gas-phase reaction Te(hmds)2 → Te(hmds) + hmds, hmds: bis(trimethylsilyl)amido / ωB97M(2)//PBE0-D3(BJ) (remark: not checked against measurements) / bond dissociation enthalpy at 298 K: 248.1 kJ/mol
gas-phase reaction InH2(SMe) → InH2 + SMe / ωB97M-V//PBE0-D3(BJ) (remark: not checked against measurements) / bond dissociation enthalpy at 298 K: 303.7 kJ/mol / Gibbs energy of reaction at 298 K and 1 bar: 260 kJ/mol / Gibbs energy of reaction at 500 K and 1 bar: 230 kJ/mol / Gibbs energy of reaction at 700 K and 1 bar: 200 kJ/mol
gas-phase reaction SiH3(Me-amd) → SiH2(Me-amd) + H, Me-amd: N,N'-dimethylacetamidinato / CCSD(T)//PBE0-D3(BJ) / bond dissociation enthalpy at 298 K: 384.8 kJ/mol
the gas-phase reaction Mo(acac)3 → Mo(acac)2 + acac, acac: acetylacetonato / ωB97M-V//PBE0-D3(BJ) (remark: not checked against measurements) / bond dissociation enthalpy at 298 K: 398.3 kJ/mol / Gibbs energy of reaction at 298 K and 1 bar: 332 kJ/mol / Gibbs energy of reaction at 500 K and 1 bar: 285 kJ/mol / Gibbs energy of reaction at 700 K and 1 bar: 239 kJ/mol
gas-phase reaction Sc(dmae)3 → Sc(dmae)2 + dmae, dmae: 2-dimethylaminoethoxo / ωB97M(2)//PBE0-D3(BJ) (remark: not checked against measurements; the functionals disagree widely) / bond dissociation enthalpy at 298 K: 536.3 kJ/mol
the gas-phase reaction IF5 → IF4 + F / PBE0-D3(BJ) (remark: not checked against measurements) / bond dissociation enthalpy at 298 K: 365.0 kJ/mol / reaction entropy at 298 K and 1 bar: 158 J/(mol K)
gas-phase reaction InH2Br → InH2 + Br / CCSD(T)//PBE0-D3(BJ) (remark: not checked against measurements) / bond dissociation enthalpy at 298 K: 358.6 kJ/mol
gas-phase reaction In(NEtMe)3 → In(NEtMe)2 + NEtMe / CCSD(T)//PBE0-D3(BJ) (remark: not checked against measurements) / bond dissociation enthalpy at 298 K: 235.9 kJ/mol
gas-phase reaction SbCl2(SMe) → SbCl2 + SMe / PBE0-D3(BJ) (remark: not checked against measurements) / bond dissociation enthalpy at 298 K: 244.2 kJ/mol / reaction entropy at 298 K and 1 bar: 166 J/(mol K)
gas-phase reaction ZnMe(OSiMe3) → ZnMe + OSiMe3 / ωB97M-V//PBE0-D3(BJ) (remark: not checked against measurements; unsure, as CCSD(T) disagrees) / bond dissociation enthalpy at 298 K: 445.3 kJ/mol / Gibbs energy of reaction at 298 K and 1 bar: 402 kJ/mol / Gibbs energy of reaction at 500 K and 1 bar: 370 kJ/mol / Gibbs energy of reaction at 700 K and 1 bar: 338 kJ/mol
gas-phase reaction SbHCl2 → SbCl2 + H / ωB97M-V//PBE0-D3(BJ) in PySCF / bond dissociation enthalpy at 298 K: 254.8 kJ/mol
gas-phase reaction GaMe3(py) → GaMe3 + pyridine, py: pyridine / CCSD(T)//PBE0-D3(BJ) / bond dissociation enthalpy at 298 K: 81.7 kJ/mol
gas-phase reaction GaMe2(hmds) → GaMe2 + hmds, hmds: bis(trimethylsilyl)amido / ωB97M-V//PBE0-D3(BJ) (remark: not checked against measurements) / bond dissociation enthalpy at 298 K: 404.4 kJ/mol / Gibbs energy of reaction at 298 K and 1 bar: 340 kJ/mol / Gibbs energy of reaction at 500 K and 1 bar: 297 kJ/mol / Gibbs energy of reaction at 700 K and 1 bar: 254 kJ/mol
gas-phase reaction GeF4(py) → GeF4 + pyridine, py: pyridine / ωB97M(2)//PBE0-D3(BJ) (remark: not checked against measurements) / bond dissociation enthalpy at 298 K: 75.3 kJ/mol
the gas-phase reaction CrCp(CO)2(NO) → Cr(CO)2(NO) + Cp / PBE0-D3(BJ) (remark: not checked against measurements; the functionals disagree widely) / bond dissociation enthalpy at 298 K: 418.1 kJ/mol / reaction entropy at 298 K and 1 bar: 246 J/(mol K)
gas-phase reaction Ti(NCO)(NMe2)3 → Ti(NMe2)3 + NCO / CCSD(T)//PBE0-D3(BJ) (remark: not checked against measurements) / bond dissociation enthalpy at 298 K: 497.5 kJ/mol
the gas-phase reaction Bi(CF3)3 → Bi(CF3)2 + CF3 / CCSD(T)//PBE0-D3(BJ) (remark: not checked against measurements) / bond dissociation enthalpy at 298 K: 196.9 kJ/mol
gas-phase reaction SnBr4 → SnBr3 + Br / r²SCAN-D4//PBE0-D3(BJ) / bond dissociation enthalpy at 298 K: 279.7 kJ/mol
gas-phase reaction In(OiPr) → In + OiPr / ωB97M-V//PBE0-D3(BJ) (remark: not checked against measurements; spin-orbit coupling is treated only roughly) / bond dissociation enthalpy at 298 K: 334.7 kJ/mol / Gibbs energy of reaction at 298 K and 1 bar: 301 kJ/mol / Gibbs energy of reaction at 500 K and 1 bar: 276 kJ/mol / Gibbs energy of reaction at 700 K and 1 bar: 250 kJ/mol
the gas-phase reaction P(NHMe)3 → P(NHMe)2 + NHMe / CCSD(T)//PBE0-D3(BJ) (remark: not checked against measurements) / bond dissociation enthalpy at 298 K: 322.1 kJ/mol
gas-phase reaction MnCp(CO)2(CNMe) → MnCp(CO)(CNMe) + CO, CNMe: methyl isocyanide / CCSD(T)//PBE0-D3(BJ) / bond dissociation enthalpy at 298 K: 214.4 kJ/mol
gas-phase reaction Co(MeCp)(chd) → Co(MeCp) + chd, chd: 1,3-cyclohexadiene / ωB97M-V//PBE0-D3(BJ) (remark: not checked against measurements; unsure, as CCSD(T) disagrees) / bond dissociation enthalpy at 298 K: 227.9 kJ/mol / Gibbs energy of reaction at 298 K and 1 bar: 166 kJ/mol / Gibbs energy of reaction at 500 K and 1 bar: 122 kJ/mol / Gibbs energy of reaction at 700 K and 1 bar: 78 kJ/mol
gas-phase reaction Mo(O)H4 → Mo(O)H3 + H / ωB97M(2)//PBE0-D3(BJ) (remark: not checked against measurements; a structure keeps a stray imaginary mode) / bond dissociation enthalpy at 298 K: 262.1 kJ/mol
gas-phase reaction WMeF5 → WF5 + Me / CCSD(T)//PBE0-D3(BJ) / bond dissociation enthalpy at 298 K: 196.4 kJ/mol